formula; symmetry; system; functional; remark; result; experiment
ScNi4H4; I4/m; -; PBEsol, quasi-harmonic to first order; -; "mean linear thermal expansion at 300 K by PBEsol 14.8 10⁻⁶/K; mean linear thermal expansion from 300 to 1000 K by PBEsol 18.5 10⁻⁶/K; mean Grüneisen parameter at 300 K by PBEsol 1.99"; -
NaBrO3; P213; -; r2SCAN meta-GGA; -; calculated band gap 5.2 eV; optical gap 4.85 eV (single crystal, fundamental absorption, indirect transitions, optical absorption)
AlAsO4; Cmmm; -; r²SCAN, averaged at 300 K; -; mean hole mass 1.36 mₑ; -
B2 TiRu; Pm-3m; -; r2SCAN meta-GGA; -; resistivity at 300 K of a square wire 8 nm wide in r2SCAN 25.7 μΩ cm; -
Ba2B3S6I; R32; -; HSE06 hybrid DFT; -; calculated band gap 4.0 eV; -
ZrSnSe2S2; P-3m1; temperature: 300, mass of: Zr, mass: 118.7; Boltzmann equation in r²SCAN+rVV10, with Zr's mass set to 118.7; -; "share of the lattice thermal conductivity that is tunnelling between modes at 300 K by the Boltzmann equation in r2SCAN, with one element's mass changed 1 %; share of the heat-carrying phonons' scattering that is by four-phonon collisions at 300 K by the Boltzmann equation in r2SCAN, with one element's mass changed 5 %; free path beyond which half of the heat is carried at 300 K by the Boltzmann equation in r2SCAN, with one element's mass changed 57.9 nm"; -
Ta2V3Ga; Amm2; -; r2SCAN meta-GGA; -; "density 10.74 g/cm³; cohesive energy 5.68 eV/atom; states at Fermi level 0.559 per eV per atom"; -
Sr19Sn5Te24; Pm; gap: HSE06, wavelength: 589, thickness: 500; r²SCAN+rVV10 with independent particles and HSE06's gap, at long wavelengths; -; "long-wave refractive index by independent particles 2.79; long-wave birefringence by independent particles 0.208"; -
KTlTe2; P-6m2; gap: own, wavelength: 2000, thickness: 500; r²SCAN+rVV10 with independent particles and r²SCAN+rVV10's gap, where absorption reaches 1 per μm; by direct transitions alone, 1.15 eV above the indirect gap; photon energy at which absorption reaches 1 per μm 1.44 eV; -
TaTeS; P3m1; -; r²SCAN+rVV10; -; formation energy -0.8 eV/atom; -
YbNbN2; R-3m; -; r2SCAN meta-GGA; -; calculated band gap 0.0 eV; -
Li2MgPb3; P-3m1; -; r2SCAN meta-GGA; -; "width of the clear window above the lowest plasmon 0.00 eV; width of the hyperbolic range of photon energy 0.00 eV; chroma C* 7; lightness L* 97; redness a* -2; yellowness b* 7"; -
Ho2InSnGe; Cmmm; -; a learned potential, Reuss's bound at 300 K, on a structure that the potential relaxed and DFT didn't; -; Reuss bulk modulus at 300 K by a learned potential 63.4 GPa; -
SbSeI; F-43m; -; r²SCAN+rVV10; -; "density 5.09 g/cm³; energy above competing phases 39 meV/atom; cohesive energy 2.64 eV/atom"; SbSeI (Pnma): density 5.88 g/cm³ (298 K, X-ray)
Ca2HgN2; I4/mmm; -; r²SCAN+rVV10; -; volume 17 Å³/atom; -
BaHfAlP3; Cmcm; -; r²SCAN+rVV10; -; volume 23 Å³/atom; -
ordered Cs0.5Rb0.25K0.25Cl; P4/mmm; -; r²SCAN+rVV10; -; formation energy -2.3 eV/atom; -
SrGa2I4; Cmmm; -; DD-RSH-CAM with spin-orbit coupling; -; calculated excess of the least direct gap over the band gap by DD-RSH-CAM 0.13 eV; -
Ba5CdSb2; I4/mcm; -; r²SCAN+rVV10; -; volume 40 Å³/atom; -
Na2CaOsH6; R-3; -; HSE06 hybrid DFT; -; calculated least direct gap 3.95 eV; -
ThB2As2Se2; Cccm; temperature: 300, grain: 50; Boltzmann equation in PET-MAD, on a structure that the potential relaxed and DFT didn't; -; "share of the lattice thermal conductivity that is tunnelling between modes at 300 K by the Boltzmann equation in a learned potential 2 %; share of the heat-carrying phonons' scattering that is by four-phonon collisions at 300 K by the Boltzmann equation in a learned potential 3 %; free path beyond which half of the heat is carried at 300 K by the Boltzmann equation in a learned potential 49.8 nm; mean lattice thermal conductivity in grains of 50 nm at 300 K by the Boltzmann equation in a learned potential 2.31 W/(m K)"; -
RaPdPb; P213; -; r²SCAN with spin-orbit coupling; -; mean spin splitting at the Fermi level in r2SCAN 93 meV; -
OsP2; Pnnm; temperature: 300; Boltzmann equation in PET-MAD, on a structure that the potential relaxed and DFT didn't; -; "mean lattice thermal conductivity at 300 K by the Boltzmann equation in a learned potential 36.49 W/(m K); lattice thermal conductivity in its best direction at 300 K by the Boltzmann equation in a learned potential 37.59 W/(m K); lattice thermal conductivity in its worst direction at 300 K by the Boltzmann equation in a learned potential 35.44 W/(m K); ratio of the best direction's lattice thermal conductivity to the worst's at 300 K by the Boltzmann equation in a learned potential 1.06; mean lattice thermal conductivity with one isotope of each element at 300 K by the Boltzmann equation in a learned potential 37.18 W/(m K); mean width of the phonons, as a share of their frequency, at 300 K by the Boltzmann equation in a learned potential 0.6 %"; -
BiCd2As3Cl4; Pm; start: r²SCAN; G0W0 from r²SCAN; -; "least direct gap by G0W0 from r2SCAN 1.63 eV; excess of the least direct gap over the band gap by G0W0 from r2SCAN 0.00 eV"; -